First-principles data

## non-crystalline SiO2 on rutile SnO2(101), mean line of the regular Si atoms inside the amorphous SiO2 in a stack
HSE06 ΔSCF results
remark: one small model of the interface
core-level Si 2p binding energy (from the valence band maximum of rutile SnO2, calibrated to one measured line): 99.75 eV